First-principles data

C15H7N3S2 [P21/m] was studied in r²SCAN+rVV10, where its calculated direct band gap equals 1.92 eV.
Sr2Ni4InGe3 [P-4m2] was studied in r²SCAN, where its density of states at the Fermi level equals 0.64 per eV per atom.
La3Rh4Sn4 intermetallic [I-43m] was studied in r²SCAN, where its total spin moment (SOC included) equals 1.11 μB per formula unit.
Within r²SCAN, Nb11Co4Ir9 [Cmmm] is found to have an absolute local spin moment on Co including SOC of 0.76 μ_B.
the lead tin oxide PbSnO4 [Cmmm] was studied in r²SCAN, where its density of states effective mass for electrons equals 0.14 m_0, its CB effective density of states at 300 K equals 1.3e+18 cm^-3, its effective hole mass equals 1.8 m_0, its m_dh* equals 1.7 m_0, its N_V (300 K) equals 5.5e+19 cm^-3 and its energy separation ΔE to the next valence band equals 0.47 eV.
Sc6ZnIn5 [Cmmm] was studied in r²SCAN, where its max. atomic-sphere spin moment m_s equals 0.32 μ_B.
Within r²SCAN+U, MgNi2O4 [I41/a] is found to have a V_zz(Mg) of -0.035 ×10²¹ V/m², an absolute value of the nuclear quadrupole coupling constant of magnesium of 0.169 MHz, a V_zz(Ni) of -4.64 ×10²¹ V/m², an asymmetry parameter η of the Ni EFG tensor of 0.20, an absolute value of the nuclear quadrupole coupling constant of nickel of 18.2 MHz and a highest Ni NQR frequency of 9.15 MHz.
Within r²SCAN, MgNbPd4 intermetallic [C2/m] is found to have a real part of the relative permittivity at 633 nm of 0.90 and an imaginary relative permittivity (2nk) at 633 nm of 25.